Simulation summary

NaLuS2 in I41/amd by r2SCAN meta-GGA => shear modulus 43 GPa, Young's modulus 103 GPa
Hf2Co3NiSi4 in P-4m2, #115 by r2SCAN meta-GGA => shear modulus 111.7 GPa, Young's modulus 282 GPa
TbSF in P4/nmm, #129 by DFT (PBE) => shear modulus 55 GPa, Young's modulus 140 GPa
MgTi2Rh4Pd5 in P4/mmm, #123 by r2SCAN meta-GGA => shear modulus 91 GPa, Young's modulus 237 GPa
MgTa2S4 in Pmma, #51 by r2SCAN meta-GGA => shear modulus 65 GPa, Young's modulus 161 GPa
Ca3Be3AsP3 in P63mc, #186 by r2SCAN meta-GGA => shear modulus 48 GPa, Young's modulus 116 GPa
Pr3Pt3Bi4 in I-43d, #220 by r2SCAN meta-GGA => shear modulus 22 GPa, Young's modulus 60 GPa
CdPoO3 in Pna21, #33 by r2SCAN+rVV10 => shear modulus 33 GPa, Young's modulus 88 GPa
KLi2BaTe4 in I4mm, #107 by r2SCAN meta-GGA => shear modulus 15 GPa, Young's modulus 37 GPa
LaIrGe in P213, #198 by r2SCAN meta-GGA => shear modulus 16.3 GPa, Young's modulus 47 GPa
LuCoGa5 in P4/mmm, #123 by r2SCAN meta-GGA => shear modulus 61 GPa, Young's modulus 153 GPa
CoAlO3 in R-3 by r2SCAN+U => shear modulus 161 GPa, Young's modulus 401 GPa
Zr3Ni2AuAl3 in P-62m, #189 by r2SCAN meta-GGA => shear modulus 69 GPa, Young's modulus 178 GPa
ZrPtCuIn in F-43m by r2SCAN meta-GGA => shear modulus 40 GPa, Young's modulus 111 GPa
GdLuAsS in R3m, #160 by r2SCAN meta-GGA => shear modulus 59 GPa, Young's modulus 144 GPa
NiSi in Pmmn, #59 by r2SCAN meta-GGA => shear modulus 81 GPa, Young's modulus 212 GPa; vs measured: NiSi (Pnma): Young's modulus 132 GPa (average in polycrystalline thin film)
NaRh4As3 in P4/mmm, #123, non-spin-polarized by r2SCAN meta-GGA => shear modulus 58 GPa, Young's modulus 150 GPa
GdAlSi in I41md, #109 by DFT (PBE) => shear modulus 56 GPa, Young's modulus 137 GPa
NiB in Pnma, #62 by DFT (PBE) => shear modulus 111 GPa, Young's modulus 290 GPa
D023 Pd3Tl by r2SCAN meta-GGA => shear modulus 46 GPa, Young's modulus 126 GPa
NaBiPd2F8 in I422 by r2SCAN+rVV10 => shear modulus 29 GPa, Young's modulus 77 GPa
NaClO2 in C2/c by DFT (PBE) => shear modulus 10.2 GPa, Young's modulus 26 GPa
MgZrCu2 in Fm-3m, #225 by r2SCAN meta-GGA => shear modulus 52.6 GPa, Young's modulus 136 GPa
EuTiNb2N4 in P-3m1, #164 by r2SCAN meta-GGA => shear modulus 160 GPa, Young's modulus 397 GPa